1. SrZnOS (space group P63mc): DFT (r2SCAN) electron effective mass in the ab plane 0.23 m_0, electron effective mass along c 0.51 m_0
2. wendwilsonite (Ca2Mg(AsO4)2·2H2O): DFT (r2SCAN) conduction-band effective mass at 2° from [101] 0.47 m_0, conduction-band effective mass at 3° from [10−1] 0.48 m_0, electron effective mass along b 0.50 m_0
3. C13H14FNO6 (space group No. 2): r2SCAN+rVV10 m_e*[100] 3.6 m_0, effective mass of electrons (6° from the normal to the a–c plane) 19 m_0
4. BaSrZnS3 (barium strontium zinc sulfide) (space group No. 62): r2SCAN+rVV10 electron effective mass along b 0.30 m_0, m_e*[100] 0.65 m_0, electron effective mass along c 0.88 m_0
5. PdCoTeO6 (space group No. 163): r2SCAN+U electron effective mass in the ab plane 2.2 m_0, electron effective mass along c 4.7 m_0
6. K4CeY3Te8 (space group R-3m): r2SCAN+rVV10 electron effective mass in the ab plane 1.9 m_0, electron effective mass along c 2.9 m_0
7. Na4Sm3BiSe8 (sodium samarium bismuth selenide) (space group No. 166): r2SCAN+rVV10 electron effective mass in the ab plane 0.61 m_0, electron effective mass along c 0.78 m_0
8. C6H8N2O6 (space group C2/c): r2SCAN+rVV10 electron effective mass along b 3.8 m_0, effective electron mass at 5° to the a* axis 6.3 m_0, electron effective mass in a direction tilted 5 degrees from the c axis 7.1 m_0
9. InZnAsTe (space group No. 160): r2SCAN+rVV10 electron effective mass in the ab plane 0.058 m_0, electron effective mass along c 0.075 m_0
10. K3MnF6 (potassium manganese fluoride) (space group No. 14): r2SCAN+U electron effective mass along b 9.5 m_0, m_e*[100] 11 m_0
11. Ag2CuBr3 (silver copper bromide) (space group No. 156): r2SCAN+rVV10 electron effective mass in the ab plane 0.24 m_0, electron effective mass along c 0.18 m_0
12. PbS (space group P63/m): r2SCAN+rVV10 electron effective mass in the ab plane 0.31 m_0, electron effective mass along c 3.7 m_0 [measured: PbS (halite, Fm-3m): electron mass 0.16 m_e (density-of-states), electron mass 0.16 m_e]
13. La2NiSiI2 (space group P3m1): r2SCAN+rVV10 electron effective mass in the ab plane 3.7 m_0, electron effective mass along c 14 m_0
14. PbO2 (lead oxide) (space group No. 87): DFT (r2SCAN) electron effective mass in the ab plane 0.35 m_0, electron effective mass along c 0.24 m_0
15. NpNa2GeTe4 (space group No. 10): r2SCAN+rVV10 electron effective mass along b 4.0 m_0, conduction-band effective mass at 7° from [10−1] 13 m_0, conduction-band effective mass at 7° from [101] 37 m_0
16. BaGa2O4 (space group Ama2): DFT (r2SCAN) electron effective mass along c 0.36 m_0, electron effective mass along b 0.41 m_0, m_e*[100] 0.43 m_0
17. TlAgTe3 (thallium silver telluride) (space group No. 15): r2SCAN+rVV10 electron effective mass along [101] 0.27 m_0, electron effective mass along b 0.54 m_0, conduction-band effective mass at 7° from [10−1] 0.60 m_0
18. BaDy2S4 (space group Pnma): r2SCAN+rVV10 electron effective mass along b 0.30 m_0, electron effective mass along c 0.62 m_0, m_e*[100] 1.0 m_0
19. Y3IrO7 (yttrium iridium oxide) (space group No. 11): DFT (r2SCAN) electron effective mass along b 2.5 m_0, m_e*[100] 4.0 m_0
20. CdYCaNaF8 (space group No. 119): DFT (r2SCAN) electron effective mass in the ab plane 0.62 m_0, electron effective mass along c 0.70 m_0
21. C7H5AgN2 (space group No. 14): r2SCAN+rVV10 m_e*[100] 2.6 m_0, electron effective mass along b 3.3 m_0, electron effective mass perpendicular to the ab plane 18 m_0
22. Rb2CoF5 (rubidium cobalt fluoride) (space group No. 47): r2SCAN+U m_e*[100] 29 m_0
23. Pb3Te2Cl2 (space group C2/m): r2SCAN+rVV10 electron effective mass along b 0.15 m_0, electron effective mass at 6° from the a axis 0.27 m_0, effective electron mass at 6° to the ab-plane normal 1.0 m_0
24. TcSrO4I (space group No. 12): r2SCAN+rVV10 effective electron mass at 2° to the ab-plane normal 2.5 m_0, electron effective mass along b 4.2 m_0, electron effective mass at 2° from the a axis 9.5 m_0
25. NaK2SbCl6 (space group No. 14): r2SCAN+rVV10 electron effective mass along b 0.77 m_0, electron effective mass in a direction tilted 3 degrees from the c axis 1.4 m_0, effective electron mass at 3° to the a* axis 2.1 m_0
26. NaTi2N3 (sodium titanium nitride) (space group No. 63): DFT (r2SCAN) electron effective mass along b 0.087 m_0, electron effective mass along c 0.32 m_0, m_e*[100] 7.5 m_0
27. FeLi4SbTe2O12 (space group No. 1): r2SCAN+U conduction-band effective mass at 16° from [011] 0.56 m_0, conduction-band effective mass at 12° from [01−1] 0.78 m_0, effective electron mass at 12° to the a* axis 0.86 m_0
28. TlFeC2O6 (space group No. 148): r2SCAN+U electron effective mass in the ab plane 5.4 m_0
29. K2GeSi6O15 (space group Cc): DFT (r2SCAN) effective electron mass at 12° to the ab-plane normal 0.49 m_0, electron effective mass along b 0.50 m_0, electron effective mass at 12° from the a axis 0.51 m_0
30. Bi5Nb2O12 (bismuth niobium oxide) (space group No. 12): DFT (r2SCAN) electron effective mass along b 3.5 m_0, electron effective mass along c 6.5 m_0
31. Sr2ZnInO5 (strontium zinc indium oxide) (space group No. 36): DFT (r2SCAN) electron effective mass along b 2.7 m_0, electron effective mass along c 3.2 m_0, m_e*[100] 8.1 m_0
32. Tl3YI6 (space group C2): r2SCAN+rVV10 electron effective mass along b 0.58 m_0, conduction-band effective mass at 8° from [10−1] 0.62 m_0, conduction-band effective mass at 11° from [101] 0.75 m_0